Rh(acac)(CO)$_{2}$(a) → Rh(acac)(CO)(a) + CO(a) over Rh(211) carrying a preadsorbed Al layer of 5.6 per nm² (1.78 nm² cell, acac: acetylacetonate) was studied in harmonic transition-state theory on r2SCAN+rVV10//rev-vdW-DF2 (remark: the same calculation in rev-vdW-DF2 missed its lab check on clean surfaces' barriers; the slab's lower magnetic state isn't used; may be too fast, as any rise to the separated fragments isn't counted), where its log10 of the reactive sticking probability at 300 °C equals 0.0.

O diffusion along the coincidence interface of W(001) with TiN(001) (matched at 8:9 surface cells, rotated by 45°, TiN strained by -0.2% and -0.2%) was studied in RPBE (remark: the same calculation in r2SCAN missed its lab check; an idealized interface), where its activation energy for migration of interstitial O along [010] equals 1.58 eV and its activation energy for migration of interstitial O along [$\bar{1}$00] equals 1.58 eV.

An O atom (in O2; bonded to O, and to 2 Pt of the surface) of reacted O3 (split into O2 (on Pt) and O (on Pt)) on bare Pt(111) (coverage 0.94 per nm²) was studied in RPBE ΔSCF on r2SCAN+rVV10 geometries (remark: other products may be lower), where its O 1s core-level binding energy relative to E$_{F}$ (calibrated against one experimental peak) equals 531.44 eV.

Within HISS, a Ga dangling bond (backed by three N) with added NH2 near the interface of HfO2 on GaN(0001) (0.7 Å into the GaN from interface 1, the Ga face, (0001), of GaN against HfO2) (remark: one site in one model; the site was built around H, so may be tight; a lower structure may be missing; the passivant also bonds to other atoms; its depth differs with its charge; not checked against measurements) is found to have a binding energy of NH$_{2}$ at the defect relative to a free NH$_{2}$ radical (positive if bound), same charge 0 before and after of 4.39 eV, a binding energy (positive if bound) relative to a free NH$_{2}$ radical, Fermi level at the VBM of GaN of 3.32 eV, an energy to remove the bound NH$_{2}$ as a free radical, with E$_{F}$ at mid-gap of GaN of 3.07 eV and a binding energy (bound if positive) w.r.t. the free NH$_{2}$ radical, n-type limit with E$_{F}$ at the CBM of GaN of 4.18 eV.

the aqueous cleavage of the Hf-O bond of Hf(OH)3-OHf(OH)3 (a cluster model of HfO2) by HF (4 further explicit waters, etchant at 1 mol/L, a path on which the metal first binds the new group) was studied in ωB97M-V/C-PCM//B3LYP-D4 (remark: this method missed its lab check; the metal has fewer neighbors than in many solids, so may react far more easily than its film; the metal may hold too few waters; ωB97M-V's barriers on metals are below measured ones; forms with a further bridge, which can be much lower, were left out), where its overall free-energy barrier ΔG‡ (25 °C, largest climb from the reactants or any earlier minimum) equals 67.7 kJ/mol and its log10 of the reaction rate per bond in 1/s from the Eyring equation at 25 °C with 1 M etchant equals 0.9.

Within rev-vdW-DF2//r2SCAN+rVV10, the reaction Zn(tfac)* + F* + Htfac(g) → Zn(tfac)2* + HF(g) (tfac = trifluoroacetylacetonate) at a top Zn atom (originally bonded to 5 F) on (110) facet of ZnF$_{2}$ (surface unit cell of 1.65 nm²) (remark: not checked against measurements; a state may be metastable) is found to have a reaction energy of the ligand uptake step of 0.49 eV.

Within transition-state theory on RPBE//r2SCAN+rVV10, the etch step (*Ge)SiH2Cl + HCl(g) → *GeH + SiH2Cl2(g) (HCl breaking the last Si-Ge back bond) on H-terminated Ge(111) (one H per surface Ge atom) (1.25 nm² supercell) (remark: r2SCAN+rVV10 missed its lab check on barriers) is found to have a decadic logarithm of the barrier-crossing frequency per vacant site in s⁻¹ from the gas at 1 Torr and 25 °C of -24.8, a decadic logarithm of the barrier-crossing frequency per vacant site in s⁻¹ from the gas at 1 Torr and 250 °C of -13.1 and a decadic logarithm of the barrier-crossing frequency per vacant site in s⁻¹ from the gas at 1 Torr and 600 °C of -6.7.

The W–Ga complex (WHf–GaHf) in ordered Hf$_{0.5}$Zr$_{0.5}$O$_{2}$ in Pc, monoclinic (polar orthorhombic phase, Hf and Zr in alternate (001) planes, charge 0, spin 1/2, about C1 symmetry, nucleus: Hf with 7 O at 2.02 to 2.27 Å, 3.77 Å from the atom with the most spin) was studied in PBEsol on HSE06 geometries, where its local spin population from Voronoi analysis equals 0.005 electrons.

Within DD-r2SCAN, the Zr–Zr complex (ZrAl–ZrAl) in w-AlN (lowest-energy configuration for each charge state) (remark: the spin is unsure; not checked against measurements) is found to have an acceptor ionization energy (0/-) of 5.38 eV, a rate of change with pressure of E$_{T}$ − E$_{V}$ for the (0/-1) level of 6 meV/GPa and a pressure coefficient of E$_{C}$ − ε(0/-1) of 37 meV/GPa.

the entrance-channel complex of the gas-phase Ti(NH$_{2}$)$_{3}$Br + NH$_{3}$ → Ti(NH$_{2}$)$_{4}$ + HBr protolysis (singlet state) was studied in PBE0-D3(BJ)//ωB97X-D3(BJ) (remark: not checked against measurements), where its enthalpy at 298 K with respect to the infinitely separated reactants equals -37.9 kJ/mol.

Within HSE06, an interstitial Au atom (Au$_{\mathrm{i}}$) in ordered Mg$_{0.5}$Zn$_{0.5}$Se in P$\bar{4}$m2, tetragonal (chemically ordered alloy) (remark: a lower state may be missing; a further charge may be stable; this method missed its lab check) is found to have a most positive thermodynamically stable charge state of 1 e and a lowest charge state that is stable of -1 e.

gaseous ZnEt(tBu) (name: (tert-butyl)(ethyl)zinc) was studied in binary-encounter-Bethe (BEB) theory on G0W0 levels//ωB97X-D3(BJ) (remark: not checked against measurements), where its electron-impact TICS at 10 eV equals 0.323 Å², its electron-impact TICS at 12 eV equals 0.979 Å², its electron-impact TICS at 15 eV equals 3.14 Å², its electron-impact TICS at 20 eV equals 7.84 Å², its electron-impact TICS at 30 eV equals 14.6 Å² and its electron-impact TICS at 50 eV equals 20.0 Å².

gaseous ZrPhCl3 (name: trichloro(phenyl)zirconium) was studied in G0W0@ωB97X-D3(BJ)//ωB97X-D3(BJ) (remark: not checked against measurements), where its BE of occupied level 1 (levels counted from the highest, degeneracies grouped) equals 9.6 eV, its BE of occupied level 2 (levels counted from the highest, degeneracies grouped) equals 10.3 eV, its BE of occupied level 3 (levels counted from the highest, degeneracies grouped) equals 11.8 eV, its BE of occupied level 4 (levels counted from the highest, degeneracies grouped) equals 12.0 eV, its BE of occupied level 5 (levels counted from the highest, degeneracies grouped) equals 12.5 eV and its BE of occupied level 6 (levels counted from the highest, degeneracies grouped) equals 12.5 eV.

The vacancy–F complex (VIn–FO) in c-In$_{2}$O$_{3}$ (In site, CN = 6 (O), d$_{avg}$ = 2.19 Å, M = 1 μB (q = +1), 0 μB (q = 0)) was studied in HSE06 (remark: one charge is never the lowest (negative U); a lower electronic state was found; such barriers missed their lab check, and real ones can be far lower), where its electron capture barrier E$_{b}$ (classical, CCD, initial charge state q = +1) equals 0.10 eV and its ΔE$_{b}$ for e⁻ capture (Marcus), initial charge state +1 equals 0.09 eV.

Within RPBE on r2SCAN geometries, vacancy-assisted Be migration in Nb in Im$\bar{3}$m, cubic (Nb-site substitutional–vacancy pair, vacancy also on the Nb site) (remark: not checked against measurements) is found to have a 3D migration barrier of 0.89 eV, a peak energy of the highest impurity–vacancy exchange step, measured from the most strongly bound impurity–vacancy pair of 0.89 eV and a vacancy–solute binding energy, positive for attraction of 0.39 eV.

The mean spectrum of 8 random O atoms in amorphous InGaZnO_x (In/Ga/Zn molar ratio 10/1/1) (defect-free, melt-quenched sample 7, broadened by 1 eV, energy scale aligned to the experimental peak of ZnO) was studied in LAK with a full core hole on r2SCAN geometries (remark: such values missed their lab check; a learned potential made the glass), where its O K-edge absorption onset at a cross section of 0.25 Mb equals 531.41 eV, its centre of gravity of the oxygen K-edge X-ray absorption spectrum over 528–548 eV equals 538.37 eV, its O K-edge XAS peak position (1st of 2 peaks) equals 533.3 eV and its O K-edge absorption peak energy (2nd of 2 peaks) equals 538.5 eV.